DFT results

| Compound | Space group | System | Method | Result |
|---|---|---|---|---|
| monoclinic Li₆O₂(O₂) | C2/m, #12 | - | r2SCAN | formation energy -1.74 eV/atom |
| Nb3V2Te4 | Cm | - | r2SCAN | volume 23.0 Å³/atom |
| cubic Mg₆Sb₃P | Ia-3, #206 | - | HSE06 | computed least direct gap 1.58 eV |
| tetragonal NiGaSe₂ | I-42d, #122 | double counting: fixed, bands: pbesol, kelvin: 600 | PBEsol+DMFT at 600 K with a fixed double counting, paramagnetic | paramagnet's gap by DMFT 0.4 eV; paramagnet's largest lasting local moment along one axis by DMFT 0.89 μB; largest instantaneous local moment along one axis by DMFT 1.04 μB |